Computed values

* monoclinic hafnium(IV) oxide, tantalum–strontium complex (Ta_Hf–Sr_Hf), charge 0, spin 1/2, about C1 symmetry, nucleus: Hf with 7 O at 2.03 to 2.27 Å, 3.89 Å from the atom with the most spin: r2SCAN on HSE06 geometries (remark: the isotropic part lacks core polarization) isotropic ¹⁷⁷Hf hyperfine coupling a 4.21 MHz, axial ¹⁷⁷Hf hyperfine coupling b (A∥ = a + 2b) 3.16 MHz